Calculated properties

Compound	Symmetry	Theory	ΔH_f [eV atom⁻¹]
Be2Ge2P3As	C2	DFT-PBEsol	-0.25
ordered Ge0.8Sn0.2	C2/m	DFT (LDA)	0.04